- dicobalt hexacarbonyl tert-butylacetylene adsorbed on amorphous SiO2 with 4.1 Si-CH3 per nm², 0.69 intact molecules per nm²: ωB97M-V//r2SCAN+rVV10 (remark: not checked against measurements; one small patch, and a learned potential made the glass) adsorption energy (negative if bound) -0.78 eV